Computed values

Task: estimate the HSE06 (partly with r2SCAN force constants) + T-matrix and Boltzmann transport result for In on C's site in 3C-SiC (space group F-43m) (charge +2, 3 unpaired electrons, no free-carrier scattering, 1e20 defects/cm³) (remark: the same calculation in r2SCAN missed its lab check on dopants that give free carriers; the defect's scattering is probably a little low; leaves out scattering by the defect's spin or reorientation; may not be converged in the phonon mesh; from a small supercell, whose images affect the defect strongly).
Answer: lattice thermal conductivity κL at room temperature including only the force-constant perturbation of the defect 254 W m-1 K-1